DFT results

## 1T-SnSe2 in No. 164, at p = 4 GPa
PBE+D3(BJ) results
minimum optical phonon frequency ω_min at the Γ point (imaginary modes negative): 144.3 1/cm

## monoclinic AgO in No. 14
GGA-PBE results
minimum optical phonon frequency ω_min at the Γ point (imaginary modes negative): 53.01 1/cm

## Fe3CoPd2 in P3m1
PET-OMat-S (machine-learned potential) results
minimum optical phonon frequency ω_min at the Γ point (imaginary modes negative): -61.48 1/cm

## trigonal Zn5HgS6 in No. 156
SevenNet-0 (machine-learned potential) results
minimum optical phonon frequency ω_min at the Γ point (imaginary modes negative): 28.83 1/cm

## TiMo in Cmmm, +2% uniaxial strain along [001]
MACE-MPA-0 (machine-learned potential) results
minimum optical phonon frequency ω_min at the Γ point (imaginary modes negative): 166.1 1/cm

## orthorhombic KLaHf2O6 in No. 38
GGA-PBEsol results
minimum optical phonon frequency ω_min at the Γ point (imaginary modes negative): -27.33 1/cm

## NbSe2, sheet, uniaxially strained in-plane by +1.5%, normal to a shortest lattice vector
GFN1-xTB (tight binding) results
minimum optical phonon frequency ω_min at the Γ point (imaginary modes negative): 102.6 1/cm

## rock-salt GeC in No. 225, (001) biaxial strain, ε = -1.5%
LDA results
minimum optical phonon frequency ω_min at the Γ point (imaginary modes negative): -136.6 1/cm

## trigonal Co2PdNi3 in No. 156
EAM (force field) results
minimum optical phonon frequency ω_min at the Γ point (imaginary modes negative): 58.12 1/cm

## tetragonal NbMoRu2 in No. 123, (100) biaxial strain, ε = +1.5%
PET-OMAD-S (machine-learned potential) results
minimum optical phonon frequency ω_min at the Γ point (imaginary modes negative): 86.26 1/cm

## orthorhombic Pd2Si in No. 62
GGA-PBE results
minimum optical phonon frequency ω_min at the Γ point (imaginary modes negative): 57.25 1/cm

## hexagonal ScVInC in No. 187
PET-OMat-S (machine-learned potential) results
minimum optical phonon frequency ω_min at the Γ point (imaginary modes negative): 55.99 1/cm